h-BN [P63/mmc], Al on B's site next to Si on B's site, at the measured lattice, charge 0, spin 1/2, about C1 symmetry, nucleus: B with 3 N at 1.43 to 1.46 Å, 2.62 Å from the atom with the most spin by DD-PBE0 on HSE06 geometries → isotropic component of the boron-11 hyperfine interaction -1.60 MHz, A_dip(¹¹B) (A∥ = A_iso + 2A_dip) 0.61 MHz, nuclear quadrupole coupling constant of ¹¹B 3.72 MHz, net spin within the atom's Voronoi cell 0.004 electrons